Calculated properties

BaSi (space group Cmcm, No. 63) was studied in DFT (r2SCAN), where its theoretical density equals 4.34 g cm⁻³, its energy relative to competing phases equals -30 meV atom⁻¹, its cohesive energy of the solid equals 3.88 eV per atom and its DOS(EF) equals 0.24 per eV per atom. In experiments on it, the density is 4.433 g/cm³ (X-ray).
Within DFT (r2SCAN), Fe5Al3B2 (space group P4/mbm, No. 127) is found to have a theoretical density of 5.92 g cm⁻³, an energy relative to competing phases of 111 meV atom⁻¹, a cohesive energy of the solid of 4.81 eV per atom and a DOS(EF) of 0.43 per eV per atom.
Within r2SCAN+rVV10, wurtzite CdTe is found to have a theoretical density of 5.75 g cm⁻³, an energy relative to competing phases of -289 meV atom⁻¹ and a cohesive energy of the solid of 2.41 eV per atom. Experimentally, it has a density of 5.9 g/cm³ (wurtzite, 300 K). Experimentally, CdTe (F-43m) has a cohesive energy of 2.2 eV per atom.
Within DFT (r2SCAN), SrTiN2 (space group P4/nmm, No. 129) is found to have a theoretical density of 4.68 g cm⁻³, an energy relative to competing phases of -134 meV atom⁻¹ and a cohesive energy of the solid of 5.62 eV per atom.
Al3O3N (space group R-3m, No. 166) was studied in DFT (r2SCAN), where its theoretical density equals 3.74 g cm⁻³, its energy relative to competing phases equals 57 meV atom⁻¹ and its cohesive energy of the solid equals 6.21 eV per atom. In experiments on Al3O3N (cubic, Fd-3m), the density is 3.78 g/cm³ (calculated from lattice parameter).
SnGe3Te4 (space group R3m) was studied in r2SCAN+rVV10, where its theoretical density equals 6.10 g cm⁻³, its energy relative to competing phases equals 38 meV atom⁻¹ and its cohesive energy of the solid equals 3.29 eV per atom.
Within DFT (r2SCAN), FeRhAs4 (space group P2/m) is found to have a theoretical density of 7.77 g cm⁻³, an energy relative to competing phases of 31 meV atom⁻¹, a cohesive energy of the solid of 3.93 eV per atom and a DOS(EF) of 0.28 per eV per atom.
MgGa2GeN4 (space group I-42m, No. 121) was studied in DFT-LDA, where its theoretical density equals 5.41 g cm⁻³ and its energy relative to competing phases equals 22 meV atom⁻¹.
NiNb3S6 (space group P6322) was studied in DFT (r2SCAN), where its theoretical density equals 5.04 g cm⁻³, its energy relative to competing phases equals -9 meV atom⁻¹, its cohesive energy of the solid equals 5.36 eV per atom and its DOS(EF) equals 0.30 per eV per atom. In experiments on NiNb3S6 (P6322), the density is 5.15 g/cm³ (X-ray).
Tm4Zr3O12 (space group P-1, No. 2) was studied in DFT (r2SCAN), where its theoretical density equals 7.82 g cm⁻³ and its energy relative to competing phases equals -29 meV atom⁻¹.
Within DFT (r2SCAN), Ca7Pt24SnO48 (space group Cmmm, No. 65) is found to have a theoretical density of 10.18 g cm⁻³, an energy relative to competing phases of 24 meV atom⁻¹, a cohesive energy of the solid of 4.81 eV per atom and a DOS(EF) of 0.20 per eV per atom.
spinel CdFe2O4 (space group Fd-3m) was studied in r2SCAN+U+rVV10, where its theoretical density equals 5.80 g cm⁻³ and its energy relative to competing phases equals 27 meV atom⁻¹. In experiments on CdFe2O4 (Fd-3m), the density is 5.76 g/cm³ (spinel, X-ray density).
Within DFT (r2SCAN), NdNi2As2 (space group I4/mmm, No. 139) is found to have a theoretical density of 8.22 g cm⁻³, an energy relative to competing phases of 24 meV atom⁻¹ and a DOS(EF) of 0.37 per eV per atom.
Li2BaSe2 (space group I4/mmm) was studied in DFT (r2SCAN), where its theoretical density equals 4.41 g cm⁻³ and its energy relative to competing phases equals 32 meV atom⁻¹.
P2Te3 (space group R-3m, No. 166) was studied in r2SCAN+D4, where its theoretical density equals 5.66 g cm⁻³ and its energy relative to competing phases equals 195 meV atom⁻¹.
Nb2VC2 (space group R-3m, No. 166) was studied in DFT (r2SCAN), where its theoretical density equals 7.21 g cm⁻³, its energy relative to competing phases equals 89 meV atom⁻¹, its cohesive energy of the solid equals 7.11 eV per atom and its DOS(EF) equals 0.38 per eV per atom.
MgCdZn2O4 (space group I-42m) was studied in r2SCAN+rVV10, where its theoretical density equals 5.44 g cm⁻³, its energy relative to competing phases equals 85 meV atom⁻¹ and its cohesive energy of the solid equals 4.07 eV per atom.
Within r2SCAN+rVV10, BaSr2I6 (space group C2/c, No. 15) is found to have a theoretical density of 4.38 g cm⁻³, an energy relative to competing phases of 29 meV atom⁻¹ and a cohesive energy of the solid of 3.61 eV per atom.
Within DFT (r2SCAN), YC (space group C2/m) is found to have a theoretical density of 4.62 g cm⁻³, an energy relative to competing phases of 106 meV atom⁻¹, a cohesive energy of the solid of 6.22 eV per atom and a DOS(EF) of 0.47 per eV per atom.
La5Ga (space group C2/m, No. 12) was studied in DFT (r2SCAN), where its theoretical density equals 6.13 g cm⁻³, its energy relative to competing phases equals 58 meV atom⁻¹, its cohesive energy of the solid equals 3.94 eV per atom and its DOS(EF) equals 1.07 per eV per atom.
Within DFT (r2SCAN), Y2Al3Si (space group R-3m) is found to have a theoretical density of 4.10 g cm⁻³, an energy relative to competing phases of 53 meV atom⁻¹, a cohesive energy of the solid of 4.52 eV per atom and a DOS(EF) of 0.30 per eV per atom.
Hf2Ti3Ge4 (space group Pnma, No. 62) was studied in r2SCAN+rVV10, where its theoretical density equals 8.78 g cm⁻³, its energy relative to competing phases equals -63 meV atom⁻¹, its cohesive energy of the solid equals 5.78 eV per atom and its DOS(EF) equals 0.50 per eV per atom.
BaSb2F12 (space group P-1, No. 2) was studied in r2SCAN+rVV10, where its theoretical density equals 4.86 g cm⁻³, its energy relative to competing phases equals -52 meV atom⁻¹ and its cohesive energy of the solid equals 4.17 eV per atom.
Sc5GaTe4 (space group Cmcm, No. 63) was studied in r2SCAN+rVV10, where its theoretical density equals 5.39 g cm⁻³, its energy relative to competing phases equals 94 meV atom⁻¹, its cohesive energy of the solid equals 4.56 eV per atom and its DOS(EF) equals 0.58 per eV per atom.
Within r2SCAN+rVV10, RbCuPtSe5 (space group P21/m, No. 11) is found to have a theoretical density of 6.13 g cm⁻³, an energy relative to competing phases of 47 meV atom⁻¹ and a cohesive energy of the solid of 3.56 eV per atom.
Within DFT (r2SCAN), CeRhAl (space group Pnma, No. 62) is found to have a theoretical density of 7.56 g cm⁻³, an energy relative to competing phases of -30 meV atom⁻¹, a cohesive energy of the solid of 5.22 eV per atom and a DOS(EF) of 1.11 per eV per atom.
Y4Ru4O13F (space group Imm2, No. 44) was studied in DFT (r2SCAN), where its theoretical density equals 6.22 g cm⁻³ and its cohesive energy of the solid equals 6.10 eV per atom.
Zr27Ti9CN35 (space group Cm, No. 8) (spin-restricted) was studied in DFT (r2SCAN), where its theoretical density equals 6.84 g cm⁻³, its cohesive energy of the solid equals 7.03 eV per atom and its DOS(EF) equals 0.321 per eV per atom.
Within r2SCAN+rVV10, hexagonal GeSb4Te7 is found to have a theoretical density of 6.35 g cm⁻³, an energy relative to competing phases of 2 meV atom⁻¹ and a cohesive energy of the solid of 2.85 eV per atom. In experiments on it, the density is 6.503 g/cm³ (trigonal, calculated from lattice parameters).
Within DFT (r2SCAN), LaGa2 (space group P6/mmm, No. 191) (spin-restricted) is found to have a theoretical density of 6.44 g cm⁻³, a cohesive energy of the solid of 4.02 eV per atom and a DOS(EF) of 0.454 per eV per atom.
Within r2SCAN+rVV10, AgMgInSe3 (space group Cm, No. 8) is found to have a theoretical density of 4.94 g cm⁻³, an energy relative to competing phases of 24 meV atom⁻¹ and a cohesive energy of the solid of 3.41 eV per atom.
Cs8Hg7RuH8F48 (space group P1, No. 1) was studied in DFT (r2SCAN), where its theoretical density equals 4.87 g cm⁻³, its energy relative to competing phases equals 9 meV atom⁻¹ and its cohesive energy of the solid equals 2.84 eV per atom.